{"compound": "amorphous mixed oxide of indium, gallium and zinc in the atomic proportions 3:2:1", "system": "O atom (neighbours Ga at 1.90 Å (which has 3 O), Ga at 1.90 Å (4 O), In at 2.18 Å (5 O), In at 2.53 Å (6 O); 3.23 Å from the defect) at an O vacancy holding one H (charge 0; as H on metal; the missing O was bonded to 1 Ga and 3 Zn; nearest metals Zn at 1.7 Å, Ga at 1.8 Å, Zn at 2.0 Å, In at 3.2 Å and Ga at 3.5 Å)", "method": "HSE06 on r2SCAN geometries", "remark": "not checked against measurements; a learned potential made the glass; this form is never the stable one in HSE06", "isotropic ¹⁷O hyperfine coupling [MHz]": -35.5, "principal ¹⁷O hyperfine value (smallest in size) [MHz]": -22.8, "principal ¹⁷O hyperfine value (middle in size) [MHz]": -23.1, "principal ¹⁷O hyperfine value (largest in size) [MHz]": -60.5}
{"compound": "amorphous InGaZnO4 of low density (5.53 g/cm³)", "system": "O atom (bonded to 2 In and 2 Zn; 3.43 Å from the defect) at interstitial H (charge +1; as a hydroxyl; nearest metals Zn at 2.4 Å, In at 2.6 Å, In at 2.7 Å, Ga at 2.9 Å and In at 3.4 Å)", "method": "HSE06 on r2SCAN geometries", "remark": "such values missed their lab check; a learned potential made the glass; includes a lasting rearrangement of the glass", "quadrupole coupling C_Q of ¹⁷O [MHz]": -1.35}
{"compound": "reaction Ni(tmeda)Cl* + Al(CH3)3Cl* → Ni(tmeda)(CH3)Cl* + Al(CH3)2Cl* on Al/Ni-terminated NiAl(110)", "system": "tmeda: tetramethylethylenediamine", "method": "harmonic transition-state theory on r2SCAN+rVV10//rev-vdW-DF2", "remark": "the same calculation in rev-vdW-DF2 missed its lab check on barriers; a bond is so stretched that an adsorbate may be little more than its pieces; the barrier may be far too high, as the path may not begin at the reactant's lowest pose; only an estimate, as no saddle converged; further bonds break past the saddle", "log10 of the backward rate constant in s⁻¹ (300 °C, per site at unit coverages)": -7.5}
{"compound": "single Zn adatom on a free-standing pristine 1T-ZrS2 monolayer", "method": "RPBE on r2SCAN+rVV10 geometries", "remark": "not checked against measurements", "barrier to pass through the sheet from where it lands [eV]": 2.54}
{"compound": "w-aluminum nitride", "system": "N antisite on the Al site, charge -3, spin 1/2, about C1 symmetry, nucleus: N with 4 Al at 1.80 to 2.10 Å, 2.83 Å from the atom with the most spin", "method": "HSE06 hybrid DFT", "isotropic ¹⁴N hyperfine coupling a [MHz]": 4.10, "axial ¹⁴N hyperfine coupling b (A∥ = a + 2b) [MHz]": 1.03, "quadrupole coupling eQVzz/h of ¹⁴N [MHz]": -0.60, "field-gradient asymmetry η": 0.35, "net spin on the atom (in its Voronoi cell) [electrons]": 0.018, "net s spin on the atom (in its PAW sphere) [electrons]": 0.002}
{"compound": "N3≡Ga• dangling bond near the Al2O3/Al0.25Ga0.75N(0001) interface", "system": "0.9 Å into the Al0.25Ga0.75N from interface 1, the Ga face, (0001), of Al0.25Ga0.75N against Al2O3, total charge 0, reaction: Ga• + H2 → Ga-H + H", "method": "HISS + transition-state theory with a kT/h prefactor", "remark": "one path at one site in one model; not checked against measurements", "log10 of the zero-point-corrected forward rate per second (at 125 °C)": 6.3, "log10 of the zero-point-corrected forward rate per second (at 400 °C)": 9.2}
{"compound": "(Sc, F) co-doped rutile TiO2 with 1 Sc replacing Ti and 1 F replacing O in 16 formula units", "system": "most stable of the configurations tested, unstressed, monoclinic Cm, axes as in ideal rutile with a ≤ b", "method": "PBEsol on r2SCAN+rVV10 geometries", "remark": "not checked against measurements", "mean Born effective charge of Ti along a [e]": 6.07, "mean Born effective charge of Ti along b [e]": 6.07, "mean Born effective charge of Ti along c [e]": 7.44, "mean Born effective charge of Sc along a [e]": 4.52, "mean Born effective charge of Sc along b [e]": 4.52, "mean Born effective charge of Sc along c [e]": 4.97}
{"compound": "alpha-quartz SiO2", "space_group": "P3221", "system": "B on Si's site next to interstitial Li, charge 0, C1 but nearly C2 symmetry, local vibrational mode: the highest of 4, mostly of atoms other than the defect's B, in a phonon gap", "method": "HSE06 at r2SCAN's lattice", "remark": "its lab check passed, but had no case like this", "harmonic wavenumber [cm-1]": 1047}
{"compound": "removal of one neutral hydrogen atom from gaseous SiHFBr2⁻ to leave SiFBr2⁻", "method": "ωB97M-V//ωB97X-D3(BJ)", "remark": "not checked against measurements", "dissociation energy at 0 K [eV]": 1.49}
{"compound": "dissociative electron attachment to gas-phase Rh(SiH3)(CO)2 forming SiH3⁻ and Rh(CO)2", "method": "CCSD(T)//ωB97X-D3(BJ)", "remark": "not checked against measurements", "thermochemical threshold energy at 0 K [eV]": 1.63}
{"compound": "aluminum", "space_group": "Fm-3m", "system": "compression ∥ [110], all other σ_ij = 0", "method": "r2SCAN meta-GGA", "true compressive stress (at 0.8% compressive strain) [GPa]": 0.98, "true compressive stress (at 2% compressive strain) [GPa]": 2.62, "true compressive stress (at 4% compressive strain) [GPa]": 5.83, "true compressive stress (at 6% compressive strain) [GPa]": 10.0, "true compressive stress (at 8% compressive strain) [GPa]": 15.4, "true compressive stress (at 10% compressive strain) [GPa]": 21.9}
{"compound": "a single Mo adatom on Ta(110) with Pb in a quarter of its top layer", "method": "r2SCAN+rVV10", "remark": "the added element's arrangement is assumed", "distance to the nearest Ta atom (at the easiest hop's saddle) [Å]": 2.27, "height above the clean surface's outermost atom (at the easiest hop's saddle) [Å]": 0.97, "Bader charge (at the easiest hop's saddle) [e]": -0.18, "magnitude of its Hirshfeld spin moment (at the easiest hop's saddle) [μB]": 0.24}
{"compound": "β-Si3N4 (0001) with surface densities of 6.0 nm⁻² for NH2 and 6.0 nm⁻² for NH", "system": "O atom (in C12H27HfO3; bonded to C and Hf; accepting an H bond from N; one of 3 alike) of the adsorbed product of the step N-H* + Hf(OtBu)4 → N-Hf(OtBu)3* + tBuOH, adsorbate coverage of 0.67 per nm²", "method": "r2SCAN ΔSCF on r2SCAN+rVV10 geometries", "remark": "not checked against measurements; the product may have lower forms", "core-level O 1s binding-energy shift (relative to O bonded to C and Hf in gaseous Hf(OtBu)4) [eV]": -1.33, "initial-state part of the O 1s shift (relative to O bonded to C and Hf in gaseous Hf(OtBu)4) [eV]": -0.48, "final-state (screening) part of the O 1s shift (relative to O bonded to C and Hf in gaseous Hf(OtBu)4) [eV]": -0.85}
{"compound": "homogeneous gas-phase protolytic reaction between AlH(CH3)2 and HCl producing AlH(CH3)Cl and CH4", "method": "transition-state theory with Eckart tunneling on r2SCAN-D4//ωB97X-D3(BJ)", "remark": "the same calculation in ωB97M-V missed its lab check on rates", "log10 of the rate constant in cm³ molecule⁻¹ s⁻¹ (100 °C, high-pressure limit)": -10.7, "log10 of the rate constant in cm³ molecule⁻¹ s⁻¹ (200 °C, high-pressure limit)": -11.1, "log10 of the rate constant in cm³ molecule⁻¹ s⁻¹ (300 °C, high-pressure limit)": -11.4, "log10 of the rate constant in cm³ molecule⁻¹ s⁻¹ (400 °C, high-pressure limit)": -11.6}
{"compound": "phosphorus-doped oxide (PSG) with 1 P per 8 Si (Si32P4O74 cell)", "system": "one Ne atom", "method": "PBE0-D3(BJ) on r2SCAN+rVV10 geometries", "remark": "not checked against measurements; the glass is a bond-switching model; in some cells the top is approximate, as no saddle converged", "barrier to permeation (highest point of the easiest path through the glass, relative to the free gas, median over 5 cells) [eV]": 0.40, "barrier to diffusion (highest point of the easiest path through the glass, relative to the lowest site, median over 5 cells) [eV]": 0.49}
{"compound": "polar Pca2₁ phase of HfO2 with 6.25 cat.% Ti", "system": "biaxially strained (-3%) (001) film, single Hf30Ti2O64 SQS, coherent polarization reversal, O-crossing path through Pbcm (cation planes traversed)", "method": "DFT-LDA", "remark": "not checked against measurements", "switching barrier [meV per formula unit]": 106.7, "energy of the reversed state relative to the start, with the dopants left in place [meV per formula unit]": 0.2, "spontaneous polarization (half the charge switched along c) [μC/cm²]": 66.3}
{"compound": "gaseous tris(ethylcyclopentadienyl)yttrium (Y(EtCp)3)", "system": "C atom (bonded to H, 2 C and Y; C-C 1.41 Å, C-Y 2.73 Å; one of 6 alike), in the isolated-molecule limit", "method": "r2SCAN+rVV10", "bond length C-H [Å]": 1.08}
{"compound": "tantalum trialuminide", "space_group": "I4/mmm", "system": "D0_22 structure, 0.2 at.% excess Al", "method": "RPBE + transition-state theory with r2SCAN vibrations", "remark": "the same calculation in r2SCAN missed its lab check on diffusion in compounds; a lower path may exist", "Arrhenius activation energy at 300 °C of the net-transport (not tracer) diffusivity of Al (in the basal plane) [eV]": 2.76, "log10 of the net-transport (not tracer) diffusivity of Al in cm²/s at 100 °C (in the basal plane)": -37.6, "log10 of the net-transport (not tracer) diffusivity of Al in cm²/s at 300 °C (in the basal plane)": -24.5, "log10 of the net-transport (not tracer) diffusivity of Al in cm²/s at 400 °C (in the basal plane)": -20.9}
{"compound": "AlMe2Cl adsorbed on fluorinated wurtzite ZnO(0001), with 5.6 bridging F per nm²", "system": "coverage 0.92 per nm², reacted: split into AlC2H6 (on F and Zn) and Cl (on Zn), 1 Al-Cl bond opened", "method": "r2SCAN+rVV10", "remark": "not checked against measurements; the slab has an unscreened polarization field; counts from the monomer, though the vapour can be largely dimers; other products may be lower", "reactive adsorption energy from the gas (negative if exothermic) [eV]": -3.56}
{"compound": "an O vacancy holding two H in amorphous In-Ga-Zn oxide (In:Ga:Zn = 5:1:3)", "system": "mean over sites", "method": "HSE06 (relaxed in HSE06)", "remark": "a learned potential made the glass; not checked against measurements; the RPA puts such levels lower in energy", "transition level below conduction band (+2/0) [eV]": -0.91, "transition level below conduction band (+2/0, after any downhill hop at each charge) [eV]": -0.78}
{"compound": "iridium monosilicide", "space_group": "Pnma", "system": "O interstitial defect, preferred site, O from H2O with H2 evolution", "method": "RPBE on rescaled r2SCAN geometries", "remark": "not checked against measurements", "solution energy (without zero-point energy) [eV]": 2.88, "solution energy (with zero-point energy from r2SCAN) [eV]": 2.69}
{"compound": "hexagonal gallium nitride", "system": "Si-for-N substitution, total spin moment of 0 μB in the +5 charge state and 1 μB in the +4 charge state", "method": "HSE06 + one-dimensional multiphonon theory", "remark": "it has rearranged away from the named sites; one charge is never the lowest (negative U); the same atoms are lower as another defect; an unsure charge correction; the carrier changes its orbital on the way; the repulsion is overstated; such values missed their lab check badly, and real capture can be far faster", "direct multiphonon capture cross-section at 300 K (hole capture at charge +4) [cm²]": 7.6e-22, "direct multiphonon capture cross-section at 150 K (hole capture at charge +4) [cm²]": 5.1e-24, "direct multiphonon capture cross-section at 450 K (hole capture at charge +4) [cm²]": 7.6e-21, "direct multiphonon capture coefficient at 300 K (hole capture at charge +4) [cm³/s]": 7.7e-15, "activation energy of the capture cross-section near 300 K (hole capture at charge +4) [eV]": 0.16}
{"compound": "free-standing (101)-oriented anatase TiO2 film (I41/amd, 4 cation layers thick)", "system": "2×1 supercell, 2 × (NH substituted for O) per 39 Å² cell on each surface", "method": "one-shot HSE06 on r2SCAN+rVV10 orbitals and geometries", "remark": "not checked against measurements", "surface energy (mean of both faces, relative to the crystal and free NH3 and H2O at 0 K) [J/m²]": 1.29, "energy change from the bare film (per O replaced by NH, taking up NH3 and giving off H2O, negative if favorable) [eV]": 0.867}
{"compound": "neutral Sb atom interacting with a neutral W atom in vacuum", "system": "lowest-energy electronic solution found, classical scattering integral over the repulsive part of the pair potential, energy as E_CM", "method": "scalar-relativistic ωB97M-V", "remark": "not checked against measurements", "momentum-transfer cross section (at 100 eV) [Å²]": 5.69, "momentum-transfer cross section (at 300 eV) [Å²]": 3.66, "momentum-transfer cross section (at 1000 eV) [Å²]": 2.09, "momentum-transfer cross section (at 3000 eV) [Å²]": 1.18}
{"compound": "bare TiN(100)", "system": "C atom (bonded to 3 H and C; one of 3 alike) of intact adsorbed GaEt3, coverage 0.86 per nm²", "method": "RPBE ΔSCF on r2SCAN+rVV10 geometries", "remark": "not checked against measurements; the hole is probably overscreened in this small cell", "core-level C 1s binding-energy shift (relative to C bonded to 3 H and C in gaseous GaEt3, after adding the adsorbate-free surface's work function) [eV]": -1.97}
{"compound": "SiH2I2 + BH3 → SiH3I + BH2I (gas-phase ligand exchange)", "method": "ωB97X-D3(BJ)", "Si-H distance (new bond in the first product) [Å]": 1.48, "Si-H Mayer bond order (new bond in the first product)": 0.95, "Hirshfeld charge on the Si in the first product [e]": 0.28, "B-I distance (new bond in the second product) [Å]": 2.10, "B-I Mayer bond order (new bond in the second product)": 1.36, "Hirshfeld charge on the B in the second product [e]": 0.12}
{"compound": "an N vacancy near the interface of Si3N4 on Si(001)", "system": "0.2 Å into the amorphous Si3N4 from interface 2, at a site bonded to 3 Si, Fermi level at the VBM of Si, against N2 molecules", "method": "HSE06 hybrid DFT", "remark": "one site in one model; not checked against measurements", "formation energy (charge +3) [eV]": 2.02, "formation energy (charge +2) [eV]": 2.10, "formation energy (charge 0) [eV]": 2.73, "formation energy (charge -1) [eV]": 3.44}
{"compound": "dissociative attachment (e + IrS → Ir + S⁻, gas phase)", "method": "ωB97M-V//ωB97X-D3(BJ)", "remark": "not checked against measurements; includes a large, rough spin-orbit shift", "thermochemical threshold energy at 0 K [eV]": 1.93}
{"compound": "aqueous complex formation ([Mg(H2O)6]^2+ + SO4^2- = [Mg(SO4)(H2O)5] + H2O)", "system": "ligand, in any protonation state: sulfate", "method": "r2SCAN-D4/SMD//B3LYP-D4 with 12 explicit outer waters", "remark": "the same calculation in ωB97M-V/SMD missed its lab check; the method's mean absolute error on like measurements is 1.9 log units", "log10 of the binding constant at 25 °C": 3.2}
{"compound": "CH3CH2NHCH3 on Ni-terminated δ-Ni2Si(100), indexed with b < a < c", "method": "r2SCAN+rVV10//rev-vdW-DF2", "remark": "the same calculation in rev-vdW-DF2 missed its lab check on binding energies", "harmonic free energy of adsorption at 10 Pa (200 °C) [eV]": -0.44, "harmonic free energy of adsorption at 10 Pa (300 °C) [eV]": -0.18, "harmonic free energy of adsorption at 10 Pa (400 °C) [eV]": 0.08}
{"compound": "Si(111):H (1 H per top Si)", "system": "etch step (*Si)3Si• + CHF3(g) → (*Si)3SiF + CHF2(g) (the dangling bond taking F from CHF3), lateral cell size: 1.15 nm²", "method": "transition-state theory on r2SCAN+rVV10", "remark": "this method missed its lab check on barriers; semilocal DFT tends to lower or remove radicals' barriers", "log10 of the rate of crossing the barrier in s⁻¹ (from the gas at 1 Torr, per free site, 25 °C)": -14.0, "log10 of the rate of crossing the barrier in s⁻¹ (from the gas at 1 Torr, per free site, 250 °C)": -6.6, "log10 of the rate of crossing the barrier in s⁻¹ (from the gas at 1 Torr, per free site, 600 °C)": -2.5, "log10 of the rate constant of crossing the barrier in s⁻¹ (from the adsorbed state, 25 °C)": -5.7, "log10 of the rate constant of crossing the barrier in s⁻¹ (from the adsorbed state, 250 °C)": 2.3}
{"compound": "gaseous Fe(C4H6)(CO)2", "system": "name: (butadiene)dicarbonyliron", "method": "PBE0-D3(BJ)//ωB97X-D3(BJ)", "remark": "not checked against measurements", "anion vertical detachment energy [eV]": 1.96}